Simulation summary

Within DFT (PBEsol), a neutral vacant cadmium site (Vac_{Cd}) in orthorhombic CsGdCdSe₃ in Cmcm, no. 63 (supercell size: 36 atoms) is found to have a mean outward displacement of first-shell atoms from the defect site of -0.257 Å and a largest displacement magnitude among host-lattice atoms of 0.326 Å. Within rVV10, a chlorine dopant on a selenium site (Cl_{Se}) (site 2 of 2) in rhombohedral Pt₃Se₄ in R3̄m, no. 166 (on 1 of 16 sublattice sites) is found to have a substitution energy E_sub of -0.1 eV. Cs3RbK2Sb2 in P3m1 was studied in r2SCAN meta-GGA (remark: doubtful), where its mh* (harmonic average over directions) equals 1.374 m_0. MnSO4 in Cmcm was studied in r2SCAN meta-GGA, where its net magnetic moment μ equals 0.8 Bohr magnetons per atom. Within DFT (PBEsol), neutral antisite phosphorus on the mercury sublattice (P_{Hg}) in monoclinic AgHgPS₄ in Pc, no. 7 (supercell size: 28 atoms) is found to have a net spin magnetic moment per cell of 1 μB and a maximum atom-resolved spin moment of 0.231 μB. Within DFT (PBEsol), a neutral vacant hafnium site (Vac_{Hf}) in rhombohedral Hf₂Ti₃Rh in R3̄m, no. 166 (24-atom cell, μi = μi(pure element)) is found to have an E_form of 4.0 eV. A mercury dopant on a gold site (Hg_{Au}) in tetragonal Ba₂AuInO₄ in P4/mmm, no. 123 (on 1 of 4 sublattice sites) was studied in r2SCAN meta-GGA, where its unit cell dimension a equals 4.161 Å, its lattice constant c equals 8.673 Å, its average distance from the dopant site to its 2 nearest neighbors equals 2.186 Å and its per-atom volume change ΔV/V0 equals 1.738 %. Within DFT (PBEsol), a neutral vacant germanium site (Vac_{Ge}) in hexagonal Ta₅BGe₃ in P6₃/mcm, no. 193 (36-atom cell, μi = μi(pure element)) is found to have an E_form of 2.6 eV. cubic Cs₂RbCrF₆ in Fm3̄m, no. 225 was studied in PET-OMat-S (machine-learned potential), where its mean atomic volume equals 20 Å³/atom. Within r2SCAN+D3(BJ), a neutral platinum interstitial (Ptᵢ) in monoclinic TiSn₂PtS₈ in P2/m, no. 10 (supercell size: 24 atoms) is found to have a density of states N(E) averaged over approximately EF ± 0.4 eV of 0.077 states/eV per atom. monoclinic Y₆SbP₂S₃ in C2/m, no. 12 was studied in AM05 (remark: doubtful: it includes the strain energy of another functional's geometry), where its enthalpy of formation equals -1.8 eV/atom. Within r2SCAN meta-GGA, monoclinic ordered In₁.₅Ga₂.₅C₃ in Pm, no. 6 is found to have an enthalpy of formation of 0.7 eV/atom.